Simulation summary

HfZrSi2O8 (space group No. 6)
functional: r2SCAN meta-GGA
mean distance from the Si site to its 5 nearest neighbours: 1.732 Å